[r2SCAN+rVV10] free-standing wurtzite (P6_3mc) ZnO(0001) slab with 7 cation layers, 2×2 cell, with 2 × (OH⁻ added on the positive face and H⁺ added on the negative face), doped with 1 In for Zn and 1 N for O per 36 Å² cell, dopants in the outermost cation layer at the polarization's negative face (remark: not checked against measurements): ECN_av(In) = 3.9, average In bond length = 2.039 Å, mean Bader charge q_B of indium = 1.76 e, mean number of cations bound to NH = 3, mean bond length of NH = 1.96 Å, mean Bader charge of NH = -1.02 e